At the DFT (r2SCAN) level, LiSbO3 (lithium antimonate) (space group Pnna) shows an electronic part of the relative permittivity at the r²SCAN level of 3.55.